| Formula | Space group | Method | Computed widest gap near the Fermi level [eV] | Computed gap between filled and empty levels [eV] |
|---|---|---|---|---|
| rhombohedral GeSb2Te4 | No. 160 | CAM-B3LYP | 2.490 | 2.490 |